First-principles data

| Crystal | Case | Functional | Intrinsic atomic orbital (IAO) charge on the Al center [e] | IAO-derived partial atomic charge on the Sb being displaced [e] | Wiberg bond index of the newly formed Al–Br bond |
|---|---|---|---|---|---|
| 2nd intermediate of Al-Sb scission in AlSb wet etching (etchant HBr, water solvent, cluster model Al(OH)2(H2O)-SbH2) | 3 further explicit waters, etchant at 1 mol/L, its parts already together, a path on which the metal first binds the new group; at this point: with the bond broken and a new group other than water on the metal | ωB97M-V/SMD//B3LYP-D4 | 1.38 | -0.44 | 0.64 |